DFT results

Calculations on ZrCo3Al2 in P4/mmm with r2SCAN yield a resistivity times mean free path along worst axis of 20.3 ×10⁻¹⁶ Ω m². With r2SCAN, we obtain for Sc2Mg3Ni2 in Cmmm (remark: metallic, and in good metals electrons carry most of the heat) a bulk over shear modulus of 2.13, a longitudinal sound speed of 5.27 km/s, a transverse sound speed of 2.83 km/s, a mean sound speed of 3.16 km/s, a Debye temperature of 352 K and a minimum lattice thermal conductivity of 0.85 W/(m K). With r2SCAN, we obtain for Ti5NbC3 in C2/m a nearest neighbours (Ti–C) of 2.10 Å and a nearest neighbours (Nb–C) of 2.14 Å. Calculations on VNi2Cu in P4/mmm with r2SCAN yield a states at the Fermi level per eV per atom of its element (V 3d) of 1.36, a states at the Fermi level per eV per atom of its element (Ni 3d) of 0.80 and a states at the Fermi level per eV per atom of its element (Cu 3d) of 0.24.